Task: estimate the r2SCAN+rVV10 result for monoclinic cesium sodium lithium arsenide (CsNaLiAs) [P2$_{1}$/m].
Answer: m*$_{h}$,b 0.32 m₀, hole mass along the a-axis 2.6 m₀ and effective hole mass along the ab-plane normal 48 m₀

Q: What does r²SCAN give for Li3 Rb1 S12 U4 [Im$\bar{3}$, #204]?
A: The electron effective mass m* is 7.80 m₀.

Q: What does r²SCAN give for tetragonal scandium magnesium silicide (Sc$_{2}$MgSi$_{2}$) [P4/mbm]?
A: The λ$_{dip}$ (reflectance) is 410 nm and the reflectance at the dip minimum is 43 %.

Task: estimate the r²SCAN result for ZrMoMn4 [F-43m].
Answer: N_4d(E$_{F}$) of Zr in states/(eV·Zr atom) 0.65, N_4d(E$_{F}$) of Mo in states/(eV·Mo atom) 0.82 and N_3d(E$_{F}$) of Mn in states/(eV·Mn atom) 0.41